We ran transition-state theory on rev-vdW-DF2//r2SCAN+rVV10 (no better than guessing on published processes) on the initial uptake of tetrakis(tert-butoxo)hafnium with no inhibitor on uncovered Cu(111) versus amorphous Al2O3 with a surface density of 7.2 F per nm² (partial pressure of the precursor: 10 Pa) (remark: this method missed its lab check on sticking probabilities; first steps on ideal surfaces, not a film's selectivity; one patch of a glass that a learned potential made; the slab has a lower form; this approach missed its lab check on selectivity; uptake on fluorinated Al2O3 may be too high) and found that its log10 uptake-rate ratio, Cu(111) vs. F-terminated Al2O3, at 150 °C is -5.1.